EV93 gives the (010) surface of Rb2Li2PbO4 [C2/m] (6.9 Å film) an ionization energy of 3.5 eV. r2SCAN predicts that the (11-20) surface of YPdAs [P63mc] (4.3 Å film) has an ionization energy of 4.5 eV. HSE06 gives the (101) surface of RbCaF3 [P4/mbm] (14.5 Å film) an ionization energy of 8.9 eV. PBEsol gives LaSSeTl(11-20) [R3m, no. 160] (slab thickness = 6.4 Å) an ionization energy of 4.1 eV. HSE06 predicts that a neutral Se vacancy (next to 1 As) in a sheet of AsSe2 (supercell size: 30 atoms) (remark: doubtful) has an ionization energy of 5.4 eV. PBEsol gives P substituting for Si in a sheet of SiC (6.25% P) an ionization energy of 3.2 eV. HSE06 gives the (11-20) surface of Rb2NaIrCl6 [P-3m1] (7.0 Å film) an ionization energy of 6.3 eV. r2SCAN gives C2Cr3(0001) [R-3c, no. 167] (slab thickness = 6.8 Å) an ionization energy of 5.9 eV. LDA predicts that Ag2S3(100) [Fdd2, no. 43] (slab thickness = 9.0 Å) has an ionization energy of 5.7 eV. mBEEF gives Cl3FrTl2(100) [I4/mmm, no. 139] (slab thickness = 9.4 Å) an ionization energy of 5.8 eV. HSE06+SOC gives a sheet of RhSbS3 an ionization energy of 5.6 eV. HSE06 predicts that a neutral Se vacancy (next to 2 Hf and 1 Sn) in a sheet of HfS2Se4Sn2 (supercell size: 27 atoms) (remark: doubtful) has an ionization energy of 6.2 eV.